Relaxed structures from a DFT study of these cases:
- tetrakis(dimethylamido)hafnium adsorbed on a full inhibitor layer of phenylphosphonic acid (bound by PhPO3H2 → PC6H6O3* + ½ H2; 2.0 per nm²) on bare W(110)
- the reaction Hf(NMe2)4 → C8H23HfN4* + H* (by C-H scission; Hf(NMe2)4 = tetrakis(dimethylamido)hafnium) at a full inhibitor layer of phenylphosphonic acid (bound by PhPO3H2 → PC6H6O3* + ½ H2; 2.0 per nm²) on bare W(110)
- the reaction Hf(NMe2)4 → Hf(NMe2)3* + NMe2* (Hf(NMe2)4 = tetrakis(dimethylamido)hafnium) at a full inhibitor layer of phenylphosphonic acid (bound by PhPO3H2 → PC6H6O3* + ½ H2; 2.0 per nm²) on bare W(110)
- the reaction [C6H5O3P]H* + Hf(NMe2)4 → [C6H5O3P]Hf(NMe2)3* + HNMe2 (Hf(NMe2)4 = tetrakis(dimethylamido)hafnium) at a full inhibitor layer of phenylphosphonic acid (bound by PhPO3H2 → PC6H6O3* + ½ H2; 2.0 per nm²) on bare W(110)
- tetrakis(dimethylamido)hafnium adsorbed on a full inhibitor layer of phenylphosphonic acid (bound by PhPO3H2 → PC6H6O3* + ½ H2; 2.0 per nm²), less one molecule per cell, on bare W(110)
- the reaction Hf(NMe2)4 → C8H23HfN4* + H* (by C-H scission; Hf(NMe2)4 = tetrakis(dimethylamido)hafnium) at a full inhibitor layer of phenylphosphonic acid (bound by PhPO3H2 → PC6H6O3* + ½ H2; 2.0 per nm²), less one molecule per cell, on bare W(110)

They can include metastable forms and reference structures, such as a clean host or a free molecule. Learned potentials proposed many of the starting structures, and made any amorphous part.

A slab (C20H36HfN4O6P2W84), relaxed in r2SCAN+rVV10 with the first 42 atoms held:
153
Lattice="12.9382 0 0 -5.9863 11.47 0 0 0 27.5" pbc="T T F"
W 3.862 0.273 6
W 11.586 0.819 6
W 6.373 1.365 6
W 1.159 1.912 6
W 8.883 2.458 6
W 3.669 3.004 6
W -1.545 3.55 6
W 6.179 4.096 6
W 0.965 4.643 6
W 8.69 5.189 6
W 3.476 5.735 6
W -1.738 6.281 6
W 5.986 6.827 6
W 0.772 7.374 6
W 8.497 7.92 6
W 3.283 8.466 6
W -1.931 9.012 6
W 5.793 9.558 6
W 0.579 10.104 6
W -4.635 10.651 6
W 3.09 11.197 6
W 0 0 8.235
W 7.724 0.546 8.235
W 2.51 1.092 8.235
W 10.235 1.639 8.235
W 5.021 2.185 8.235
W -0.193 2.731 8.235
W 7.531 3.277 8.235
W 2.317 3.823 8.235
W 10.042 4.37 8.235
W 4.828 4.916 8.235
W -0.386 5.462 8.235
W 7.338 6.008 8.235
W 2.124 6.554 8.235
W -3.09 7.101 8.235
W 4.635 7.647 8.235
W -0.579 8.193 8.235
W 7.145 8.739 8.235
W 1.931 9.285 8.235
W -3.283 9.832 8.235
W 4.441 10.378 8.235
W -0.772 10.924 8.235
W 3.856 0.265 10.443
W 8.868 2.454 10.444
W 6.18 4.099 10.435
W 3.482 5.726 10.445
W 0.789 7.385 10.449
W 11.596 0.827 10.458
W 6.353 1.365 10.475
W 1.161 1.917 10.489
W 3.676 2.99 10.476
W -1.569 3.532 10.458
W 0.953 4.636 10.457
W 8.692 5.212 10.506
W -1.73 6.287 10.481
W 6.004 6.838 10.505
W 8.501 7.915 10.463
W 3.28 8.445 10.467
W -1.939 9.014 10.489
W 5.793 9.555 10.481
W 0.581 10.106 10.491
W -4.638 10.642 10.497
W 3.092 11.184 10.458
W 12.91 0.009 12.588
W 5 2.151 12.567
W 10.058 4.372 12.614
W -0.413 5.388 12.552
W 7.362 6.057 12.645
W 4.643 7.676 12.621
W -3.307 9.815 12.589
W 4.386 10.354 12.574
W 7.699 0.521 12.668
W 10.228 1.644 12.686
W 7.526 3.292 12.697
W 2.311 3.795 12.668
W 4.842 4.924 12.692
W 2.147 6.521 12.693
W -0.635 8.201 12.658
W 1.897 9.268 12.739
W 2.504 1.06 12.763
W -0.202 2.708 12.754
W -0.806 10.904 12.769
W -3.062 7.077 12.901
W 7.122 8.746 12.868
H 0.41 6.861 13.479
C 9.328 3.024 14.559
C 3.872 6.358 14.582
H 6.246 11.276 14.609
C 9.268 0.57 14.665
C 7.144 1.906 14.745
C 3.867 3.901 14.736
C 7.803 0.601 14.816
C 10.048 1.775 14.829
C 7.888 3.131 14.842
C 2.405 3.906 14.834
H 9.908 3.912 14.837
C 1.728 5.192 14.757
H 4.401 7.282 14.838
C -1.454 7.867 14.758
O 2.333 1.266 14.875
O 0.056 2.633 14.856
C 4.611 5.124 14.852
C 2.44 6.431 14.854
O 1.705 9.413 14.853
O -0.539 10.824 14.878
N -2.653 7.028 15.003
H 3.749 11.098 14.977
H 6.116 1.906 15.104
H 4.339 2.98 15.078
H 0.682 5.188 15.063
H -1.611 8.894 15.12
N 6.944 9.299 15.068
H -4.927 11.134 15.055
P 1.522 2.491 15.299
H -0.61 7.45 15.32
P 0.924 10.66 15.297
C 7.014 10.741 15.256
H 10.968 1.782 15.399
H 5.532 5.143 15.415
H -1.578 5.251 15.37
H 2.03 7.278 15.389
H 7.522 3.917 15.486
H 4.865 9.181 15.462
H 7.494 5.927 15.731
Hf -4.043 8.535 15.703
C -2.327 5.895 15.857
H 5.803 7.725 15.867
C 5.821 8.809 15.867
H 9.723 5.304 16.06
H 6.722 11.044 16.272
C 7.47 6.086 16.819
H -1.922 6.232 16.818
O 1.422 2.349 16.901
H 5.917 9.141 16.909
O 0.83 10.539 16.901
N -3.16 9.772 17.025
H 1.79 0.119 17.105
H 6.415 6.075 17.139
H 0.672 2.847 17.241
N 8.117 7.327 17.156
H 3.534 0.273 17.272
H 7.952 5.22 17.301
H 1.635 10.16 17.267
H -1.981 8.062 17.446
H -1.113 9.599 17.544
C -3.318 11.116 17.523
C -2.073 9.112 17.735
C 8.021 7.573 18.579
H -3.422 11.111 18.619
H 8.453 8.538 18.835
H -2.258 9.127 18.819
H 6.97 7.568 18.908
H 8.537 6.793 19.16
